{"formula": "CsRbAgCl7", "sg": "I-4m2", "xc": "DFT-r2SCAN", "remark": "doubtful: the cell and its end members may not have kept one structure", "ΔH_mix relative to Cs2AgCl7 (I4/mmm) and Rb2AgCl7 (I4/mmm) [meV atom⁻¹]": 0.679}